Calculated properties

At the r2SCAN+rVV10//rev-vdW-DF2 level, the dissociation of adsorbed SiHBr3 into adsorbed SiBr3 and H on Mo/Si-terminated tetragonal MoSi2(110) (remark: the same calculation in rev-vdW-DF2 missed its lab check; it probably has a faster way to split; the saddle is mainly another motion than the bond's breaking) shows an energy barrier for the surface reaction from the adsorbed initial state of 0.25 eV and an apparent activation energy relative to the gas-phase reactant of -2.06 eV.

At the rev-vdW-DF2 level, CH3CH2I(ads) → CH2CH2I(ads) + H(ads) on Rh(111) with 1.3 nm⁻² of preadsorbed hexafluoroacetylacetonate (1.57 nm² cell, hfac: hexafluoroacetylacetonate) (remark: further bonds break past the saddle) shows a C-H bond length in the transition state (breaking bond) of 1.57 Å, a magnitude of the TS imaginary frequency with the slab atoms held fixed of 925 1/cm, a net Bader charge on the adsorbate in the activated complex of 0.29 e and an E_ZPE(TS) − E_ZPE(IS) of -0.16 eV.

At the r2SCAN-D4/SMD//B3LYP-D4 with 12 explicit outer waters level, the loss of H⁺ from [Pd(C2H8N2)(H2O)2]²⁺ to form [Pd(C2H8N2)(OH)(H2O)]⁺ in aqueous solution (ligand, in any protonation state: ethylenediamine) (remark: the same calculation in ωB97M-V/SMD missed its lab check; the method's mean absolute error on like measurements is 2.6 log units; a structure keeps a stray imaginary mode) shows a −log₁₀ K_a (T = 25 °C) of 2.5.

According to r2SCAN ΔSCF on r2SCAN+rVV10 geometries, a surface O atom (bonded to Ta, and to Ta of the adsorbate; 0.1 Å below the adsorbate-free surface's top heavy atom; one of 2 alike) beside the adsorbed product of the step O-H* + O-TaCl4* → (O)2TaCl3* + HCl (earlier: TaCl5 binds at O-H and loses Cl as HCl) on amorphous Ta2O5 with 4.7 OH per nm² (coverage 0.79 per nm²) (remark: its lab check passed, but had no case like this; one small patch, and a learned potential made the glass; the surface is metastable, as it has a lower form; the product may have lower forms) has a BE(O 1s) relative to E_vac of the surface prior to adsorption (single-line experimental calibration) of 534.64 eV, an E_B(O 1s) − E_B(substrate O 1s) of -0.59 eV, an O 1s XPS shift due to initial-state effects, measured from the substrate's own peak of -0.59 eV and a final-state relaxation term in BE(O 1s) − BE(substrate O 1s) of 0.00 eV.

According to r²SCAN, an In atom (bonded to 5 O; 2.44 Å from the defect) at an O vacancy (charge 0; the missing O was bonded to 4 In; nearest metals In at 1.9 Å, In at 1.9 Å, In at 2.3 Å, In at 2.4 Å and In at 3.8 Å) in amorphous In-Zn oxide (In:Zn = 5:1) (remark: not checked against measurements; a learned potential made the glass; it may ionize in a larger cell; with the core hole its sign may differ) has an initial-state In 1s binding energy relative to the average for indium in the defect-free film of 0.25 eV and an initial-state ΔBE(In 1s) vs. the same atom without the defect of 0.22 eV.

According to LDA on r2SCAN+rVV10 geometries, an isolated ZnO(0001) slab of 6 cation planes built from the P6_3mc wurtzite phase (2×2 cell, with 4 × (F⁻ added on the positive face and H⁺ added on the negative face) per 36 Å² cell) (remark: not checked against measurements; the relaxation didn't fully converge; unsure, as the film's gap is nearly or fully closed in r2SCAN+rVV10; without spin, though a triplet is lower in r2SCAN+rVV10; includes the effect of the field from its faces' net charge) has a surface excess energy per unit area relative to the parent crystal and gaseous HF at 0 K, averaged over both sides of 0.901 J/m^2 and an energy relative to bulk wurtzite (P63mc) and isolated HF at 0 K of 169.5 meV per cation.

According to r²SCAN, a Ga atom (bonded to 4 O; 3.82 Å from the defect) (the higher in coupling of 2 such) at interstitial H (charge -1; as a hydroxyl; nearest metals Ga at 2.6 Å, Ga at 2.7 Å, In at 2.7 Å, In at 2.8 Å and In at 3.2 Å) in amorphous oxide with a metal composition of In:Ga:Zn = 3:1:1 (remark: such values missed their lab check; a learned potential made the glass; metals trap two of the electrons, and in HSE06 such forms are almost never as stable as charge +1) has a C_Q(⁷¹Ga) of 7.6 MHz and an EFG asymmetry parameter η of 0.66.

At the PBE0-D3(BJ)//ωB97X-D3(BJ) (ωB97X-V for some structures) level, the reactant complex of the gas-phase oxygen transfer Ru(cymene) + N2O → RuO(cymene) + N2 (triplet; cymene: p-cymene) (remark: not checked against measurements) shows an enthalpy at 298 K with respect to the infinitely separated reactants of -79.6 kJ mol⁻¹.

At the rev-vdW-DF2//r2SCAN+rVV10 level, OH adsorbed on the (10-10) face of β-Si3N4 carrying 4.5 × 10¹⁴ cm⁻² NH2 and 4.5 × 10¹⁴ cm⁻² NH (coverage 0.76 per nm², intact) (remark: not checked against measurements; at best metastable, as a reacted form is lower in r2SCAN+rVV10; a bond of the surface opens) shows an adsorption energy, negative when adsorption is favourable of -1.44 eV.

According to PBEsol on rescaled r2SCAN geometries, interstitial He in IrAl in Pm-3m (most stable site, He next to 1 Al, He taken from He gas) (remark: not checked against measurements; the real crystal is probably full of vacancies, unlike this ideal one) has an energy of solution ΔE_sol (ZPE not included) of 5.67 eV and a ZPE-corrected solution energy (ZPE from r2SCAN) of 5.81 eV.

At the harmonic transition-state theory on RPBE//rev-vdW-DF2 level, c-[C(O)CCCHCHCH]* → CCCHCHCHCO* on Ir(100) shows a log10(k_1/s⁻¹), forward step, T = 200 °C of 6.1, a log10(k_1/s⁻¹), forward step, T = 300 °C of 7.3, a log10(k_1/s⁻¹), forward step, T = 400 °C of 8.2 and a common logarithm of the rate constant of the back reaction in s⁻¹ at 300 °C of 3.4.

At the LAK with a full core hole on r2SCAN geometries level, an O atom (of a hydroxyl; neighbours Ga at 1.90 Å (which has 4 O), Zn at 1.97 Å (4 O); H at 1.032 Å; 1.03 Å from the defect) at interstitial H (charge +1; as a hydroxyl; nearest metals Ga at 2.3 Å, Zn at 2.3 Å, Ga at 2.7 Å, Ga at 3.0 Å and Ga at 3.6 Å) in amorphous Ga-Zn-O with Ga:Zn = 5:1 (remark: such values missed their lab check; a learned potential made the glass) shows an O K-edge absorption onset shift relative to the same atom without the defect of 1.06 eV and an O K-edge XANES centroid shift (same atom, with defect minus without) of 1.24 eV.

At the r²SCAN level, Li interstitial at the interstitial-type Frank partial dislocation in Si in Fd-3m (Burgers vector 1/3⟨111⟩, line along ⟨110⟩, fault plane (111), core structure: 5/7 ring, with every atom fourfold, one defect per 15.4 Å of line) shows a distance between lithium and its closest atom in the bulk, charge +1 of 2.44 Å and a q_Löwdin(Li), bulk, defect charge +1 of 0.75 e.

According to HISS, a Si vacancy near the interface of HfO2 on Si(001) (1.6 Å into the Si from interface 2, the lower (001) face of Si against HfO2, at a site bonded to 4 Si) (remark: one site in one model; a nearby site is lower; a lower state of another sort isn't counted; the defect moves or rebonds away from this site; includes a wider rearrangement of the stack; not converged with the cell's size; the same calculation in HSE06 missed its lab check) has a defect effective U parameter centered on charge state +1 of 1.42 eV.

According to r²SCAN, an O atom (bonded to 2 Ga and 2 Zn; 3.87 Å from the defect) at an O vacancy holding two H (charge 0; as two H on metals; the missing O was bonded to 4 Zn; nearest metals Zn at 1.6 Å, Zn at 1.8 Å, Zn at 2.3 Å, Zn at 2.6 Å and Zn at 3.4 Å) in amorphous Ga-Zn-O with Ga:Zn = 1:2 (remark: such values missed their lab check; a learned potential made the glass) has a ¹⁷O quadrupolar coupling constant C_Q of -3.49 MHz and an EFG asymmetry parameter η of 0.61.

According to harmonic transition-state theory on r2SCAN+rVV10//rev-vdW-DF2, Ru(CH3)F4* → RuF4* + CH3* on Al/Ru-terminated RuAl(110) (remark: the same calculation in rev-vdW-DF2 missed its lab check on barriers; the barrier may be far too high, as the top wasn't joined to the reactant; no saddle, as the path falls straight to the products; the slab's lower magnetic state isn't used) has a log10(k_1/s⁻¹), forward step, T = 200 °C of 8.5, a log10(k_1/s⁻¹), forward step, T = 300 °C of 9.1 and a log10(k_1/s⁻¹), forward step, T = 400 °C of 9.6.

According to r2SCAN molecular dynamics, one impact of a neutral 25 eV Ar atom on HCl-dosed α-quartz SiO2(0001) (9.7 geminal silanols nm⁻², 2.8 HCl nm⁻²) (incident along the normal, aimed at a point 0.1 Å from the highest Si atom, on a line that passes 1.83 Å from H 1.2 Å above the top and 1.46 Å from H 0.7 Å above the top, slab at 0 K) (remark: not checked against measurements; one trajectory, not a mean) has a θ_out of reflected Ar w.r.t. the surface normal of 46 degrees and an angle between the incoming and outgoing velocity vectors of the reflected argon of 134 degrees.

At the PBEsol on r2SCAN geometries level, vacancy-mediated palladium diffusion in RhAl in Pm-3m (on Al's site, paired with a vacancy of Al, rich limits set by the pure elements or spontaneous vacancies, ignoring other compounds) (remark: the same calculation in r2SCAN missed its lab check; may not be converged with the cell's size; an upper bound; diffusion in real samples may be far faster) shows an activation energy of diffusion with equilibrium vacancies, Rh-rich of 3.20 eV and an activation energy of diffusion with equilibrium vacancies, Al-rich of 5.14 eV.

According to ωB97M-V/C-PCM//B3LYP-D4, the aqueous-phase Si-O bond breaking of the silylated oxide or low-k film cluster model Si(CH2Cl)(CH3)2-OSiH3 by HF (3 further explicit waters, etchant at 1 mol/L, associative path) (remark: this method missed its lab check; in ωB97M-V/SMD it lies below a neighboring minimum, so is no barrier from that side) has a free energy of TS1 with respect to the isolated reactants at 25 °C (Si–F formation with 2 H transfers) of 114.1 kJ mol⁻¹ and a Gibbs energy change from the separated reactants to transition state 2 (Si–O bond scission accompanied by 2 hydrogen transfers) at 25 °C of 110.0 kJ mol⁻¹.

According to HSE, the Cu_Y defect in cubic Y2O3 (charge +2, spin 1, on the Y site with 6 O at a mean 2.28 Å, about C1 symmetry, nucleus: O with 3 Y at 2.30 to 2.36 Å, with the most spin, mean of 2 alike) (remark: a lower, rearranged state exists) has a Fermi contact hyperfine coupling a_iso of ¹⁷O of -21.7 MHz, an anisotropic part b of the ¹⁷O hyperfine interaction (A∥ = a_iso + 2b) of -63.0 MHz, a ¹⁷O C_Q of -15.9 MHz, an EFG asymmetry parameter η of 0.03, a spin-up minus spin-down electron count in the atom's Voronoi cell of 0.874 electrons and a s-orbital spin population in the atom's PAW sphere of 0.012 electrons.

At the TASK on r2SCAN geometries level, Ga_Zn-doped Zn2SnO4 (P4122) at 12.5% site fraction, 3.1×10²¹ Ga/cm³ (periodic array of neutral dopants, site beside 6 O, at the undoped r2SCAN lattice, site symmetry 2, no spin-orbit coupling) (remark: not checked against measurements; another form is close in energy, and other methods may prefer it) shows a conduction-band shift ΔE_c relative to the undoped crystal, aligned at the host cores of -0.341 eV, a retained spectral weight at the conduction band minimum (CBM) of 98 % and a Ga share of the CB edge of 5.1 %.

According to HSE06 on r2SCAN geometries, an O atom (bonded to 1 In and 2 Ga at 1.83 to 2.16 Å) in amorphous In-Ga-O with In:Ga = 1:2 (defect-free, quenched sample 4) (remark: such values missed their lab check; a learned potential made the glass) has a ¹⁷O quadrupolar coupling constant C_Q of 5.15 MHz.

At the rev-vdW-DF2 with HSE06 band edges level, the B_Ga defect in ordered Ga0.5Al0.5Sb in P-4m2 (an ordered alloy, with the pure elements as reservoirs) (remark: not checked against measurements) shows a formation energy with the Fermi level at midgap of 1.60 eV and a thermodynamically stable charge state at E_F = E_VBM + E_g/2 of 0.00 e.

At the RPBE-D3//r2SCAN+rVV10 level, SiHCl3/Ge(100)-(2×1) with OH and H on opposite ends of each dimer and every OH on the same side of the row (coverage 0.78 per nm², reacted: split into SiOHCl3 (with OH from the surface, unbound) and H (on Ge), 1 Si-H bond opened) (remark: not checked against measurements; other products may be lower) shows an adsorption energy of the reacted state relative to the gas-phase molecule (negative if exothermic) of -1.37 eV.

At the r²SCAN level, the (100) face of Cu3Pd in Pm-3m (L12 structure, 18.4 Å slab, relaxed in the 1×1 cell, cut between atomic planes 1.84 Å apart, with Cu outermost on one side and Cu and Pd on the other) shows an E_vac − E_F (on the side cut with Cu outermost) of 4.59 eV and an E_vac − E_F (on the side cut with Cu and Pd outermost) of 4.89 eV.

At the r2SCAN+rVV10 level, a polar o-phase (Pca21) Hf0.5Zr0.5O2 (111) layer between two grounded Pt (111) contacts (6 cation planes thick, ordered alloy, fcc Pt strained to fit the film, abrupt single-domain model, polarization counted from cubic fluorite, with Nb in place of all the outermost cations and 1/2 O added for each outermost cation at its top interface, polarized away from the top interface, at the interface that the polarization points away from) (remark: not checked against measurements; an electrode reconstructed; the film reconstructed here) shows a distance along the interface normal from the film's last cations to the 1st electrode layer of 3.66 Å, an out-of-plane buckling of the electrode's atomic layer adjacent to the film of 0.20 Å, a net Bader charge on the half of the electrode adjacent to the interface of 1.52 e/nm², a mean O Bader charge (outermost O sites of the film) of -1.05 e and a height of the film's outermost O atom relative to its last cation plane of 1.73 Å.

At the r2SCAN+rVV10 level, the reaction Ge-O + NH3 → Ge-NH2 + H-O of one molecule with one Ge-O bond in non-crystalline GeO2 (at one 1.77 Å bond picked as typical, with the attacked Ge bonded to 4 O, and the leaving O to 2 Ge at an angle of 113° to the bond) (remark: barely checked against measurements; a learned potential made the glass; other bonds change too; probably about 0.2 eV too low, to judge by coupled cluster on molecules; includes the molecule's move from another atom, where it may react more easily; the attacked bond doesn't fully break) shows an activation energy relative to the molecule's lowest-energy state next to the bond of 2.10 eV.

According to HSE06 on r2SCAN+rVV10 geometries, wurtzite Zn0.67Mg0.33O:In with 4.17% cation-site substitution and 2.08% of cation sites vacant for charge compensation (stress-free, one quasi-random Zn29Mg16In2O48 cell) (remark: this method missed its lab check) has a calculated band-gap energy (counting any defect levels) of 2.86 eV.

According to r²SCAN, In-site-doped InSb (F-43m) with 9.0×10²⁰ C atoms per cm³ (6.25% of that sublattice) (periodic array of neutral dopants, at the undoped r2SCAN+rVV10 lattice) (remark: not checked against measurements) has a direction-averaged linear strain of the lattice at zero stress of -1.171 %, a dopant-induced linear strain normalized to dopant density of -12.98 Å^3 and a calculated change in E_g due only to the lattice strain from the dopants of 0.214 eV.

At the r²SCAN level, Nb diffusing along the Ir(111)/TiN(111) CSL interface (Ti termination) (matched at 16:13 surface cells, rotated by 13.9°, TiN strained by 0.8% and 0.8%) (remark: this method missed its lab check; an idealized interface; metastable, as the host can rebuild around the defect) shows a segregation energy, E_seg, with respect to the most stable bulk site in Ir (negative for attraction) of 0.19 eV.

According to HSE, O_C-Si_C in 4H-SiC in P63mc (in its lowest form at each charge) (remark: not checked against measurements) has a change in defect formation energy at -1.5% volumetric strain under hydrostatic deformation, charge state 0 of 368 meV, a change in defect formation energy at +1.5% volumetric strain under hydrostatic deformation, charge state 0 of -363 meV, a change in defect formation energy at -2% biaxial strain in the (001) plane for charge state 0 of 743 meV, a change in defect formation energy at +2% biaxial strain in the (001) plane for charge state 0 of -798 meV, a change in defect formation energy at -1% strain under uniaxial stress along [100] for charge state 0, most favorable orientation of -14 meV and a change in defect formation energy at +1% strain under uniaxial stress along [100] for charge state 0, most favorable orientation of -246 meV.

At the BEEF-vdW on rev-vdW-DF2 geometries level, an ordered monolayer of the carboxylic acid C12H24O2 (R-COOH → RCOO* + H*, R = undecyl, H* on a surface anion) on clean rutile SnO2(110) (2.33 molecules per nm², 1 per cell) (remark: this kind of calculation missed its lab check; sensitive to the slab's thickness; such changes were mostly too negative) shows a WF shift vs. uncoated substrate (flat-band vacuum-level step) of -1.92 eV.